First-principles data

We ran ωB97M-V/SMD//B3LYP-D4 on the aqueous cleavage of the Si-Si bond of Si(GeH3)2(OH)-SiH3 (a cluster model of SiGe) by HF2⁻ (3 further explicit waters, etchant at 1 mol/L, associative path) (remark: this method missed its lab check) and found that its Gibbs energy barrier at 25 °C (largest rise from the reactants or any minimum reached first) is 74.6 kJ/mol, its log10 of the Eyring rate per bond in s⁻¹ (25 °C, 1 mol/L of etchant) is -0.3 and its log10 of the second-order Eyring rate constant per bond in L mol⁻¹ s⁻¹ (25 °C, dilute limit) is -0.3.
When Si–N bond cleavage in Si(NH<sub>2</sub>)<sub>3</sub>-N(CH<sub>3</sub>)<sub>2</sub> (a cluster model of SiCN) by HF in aqueous solution (extra explicit waters: 3, etchant: 1 M, mechanism: associative) is calculated with r²SCAN-D4/SMD//B3LYP-D4 (remark: this method missed its lab check; ωB97M-V's Si-N barriers are far below those from measured etch rates), the Gibbs energy barrier at 25 °C (largest rise from the reactants or any minimum reached first) is 25.9 kJ/mol and the log10 of the Eyring rate per bond in s⁻¹ (25 °C, 1 mol/L of etchant) is 8.3.
We ran LC-ωPBE-D3(BJ)/SMD//B3LYP-D4 on the aqueous cleavage of the Si-N bond of Si(OPO(OH)2)(OH)2-NHSiH3 (a cluster model of nitride in phosphoric acid) by OH⁻ (extra explicit waters: 3, etchant: 1 M, mechanism: associative) (remark: this method missed its lab check; ωB97M-V's Si-N barriers are far below those from measured etch rates) and found that its Gibbs energy barrier at 25 °C (largest rise from the reactants or any minimum reached first) is 54.2 kJ/mol and its log10 of the Eyring rate per bond in s⁻¹ (25 °C, 1 mol/L of etchant) is 3.3.
We ran r²SCAN-D4/SMD//B3LYP-D4 on the attack of aqueous HF<sub>2</sub>⁻ on the SiGe cluster model GeH(SiH<sub>3</sub>)<sub>2</sub>-GeH<sub>3</sub> with cleavage of the Ge–Ge bond (adduct-free direct alternative to the lowest reaction path identified, at 1 M etchant with 3 more explicit waters) (remark: this method missed its lab check; ωB97M-V's barriers for Ge and SiGe are far above those from measured etch rates) and found that its Gibbs energy barrier at 25 °C (largest rise from the reactants or any minimum reached first) is 160.2 kJ/mol.